Computed values

crystal, space group, system, method, formation energy E_f [eV]
tetragonal barium metatitanate, P4mm, "neutral missing oxygen atom (2-fold site), relative to the pure elements, supercell of 40 atoms", PBE, 5.2